Simulation summary

formula  case  method  remark  mean energy of the third-lowest Ti d level in the conduction band (above the valence band edge) [eV]  bottom of the third-lowest Ti d level in the conduction band (above the valence band edge) [eV]  top of the third-lowest Ti d level in the conduction band (above the valence band edge) [eV]  filling of the third-lowest Ti d level in the conduction band [%]  share on Ti of the third-lowest Ti d level in the conduction band [%]
ZnO (space group P6_3mc) doped with 8.8×10²⁰ cm⁻³ of Ti replacing 2.08% of the Zn atoms  periodic charge-neutral doping, pristine r2SCAN lattice constants, SOC not included  DFT-r2SCAN  not checked against measurements  3.96  3.61  4.46  0.0  52
SnO2 (P42/mnm) with Ti on 6.25% of the Sn sites (1.7×10²¹ cm⁻³)  periodic array of neutral dopants, at the undoped r2SCAN lattice, no spin-orbit coupling  TASK on r²SCAN geometries  not checked against measurements  5.58  5.15  6.30  0.0  47